{"formula": "ZrO2 in the tetragonal P42/nmc phase with 6.25% lutetium and 6.25% tantalum substitution on the cation sublattice", "case": "stress-free, one quasi-random Zr28Lu2Ta2O64 cell", "xc": "HSE06 on r²SCAN+rVV10 geometries", "remark": "not checked against measurements", "calculated E_gap (counting any defect levels) [eV]": 5.48}